Q: What does GGA-PBEsol give for cubic scandium trifluoride?
A: The density is 2.60 g/cm³.
When ScF3 (Pm-3m) is measured, the density is 2.5 g/cm³.

Q: What does r2SCAN meta-GGA give for Ca2CoRhH6 in Fm-3m, cubic?
A: The density is 4.51 g/cm³, the cohesive energy is 3.38 eV/atom and the states at Fermi level is 0.202 per eV per atom.